Calculated properties

r²SCAN on a learned potential's paths gives migration of the Mg vacancy in MgZn2TeO6 (space group C2/c, monoclinic) (ion charge: 2, path: the easiest that leads in all three directions) a 3D migration barrier via the mobile ion's own sites only of 3.71 eV.